First-principles data

| formula | symmetry | system | method | remark | lattice thermal conductivity κ_L at 300 K in the mass-only approximation for defect scattering [W/m·K] |
|---|---|---|---|---|---|
| 3C-SiC | F-43m | Rh on Si's site, charge +1, no free-carrier scattering, 1e20 defects/cm³ | r²SCAN + T-matrix and Boltzmann transport | this method missed its lab check on dopants that give free carriers; may not be converged in the phonon mesh | 224 |